Computed values

hexagonal La2O3 (P-3m1, trigonal), vacancy–Al defect pair (VO–AlLa), charge +1, spin 1/2, on the O site with 6 La at a mean 2.73 Å, about Cs symmetry, nucleus: La with 7 O at 2.38 to 2.70 Å, 6.15 Å from the atom with the most spin / PBEsol on HSE06 geometries / atomic spin population (Voronoi partitioning): 0.002 electrons
MFM capacitor at V = 0 (film: Pca21 ZrO2 (001), both electrodes: Mo (110)), 10-cation-plane film, bcc Mo lattice-matched to the film, atomically abrupt single-domain model, cubic fluorite (Fm-3m) reference for P, planes indexed from the interface P is directed away from / r2SCAN+rVV10 (remark: not checked against measurements) / PDOS of cation plane 1 at the Fermi level: 0.090 per eV per cation / PDOS of cation plane 2 at the Fermi level: 0.0054 per eV per cation / PDOS of cation plane 3 at the Fermi level: 0.00028 per eV per cation / PDOS of cation plane 4 at the Fermi level: 2.4e-05 per eV per cation / PDOS of cation plane 5 at the Fermi level: 2.2e-06 per eV per cation / PDOS of cation plane 6 at the Fermi level: 3.4e-06 per eV per cation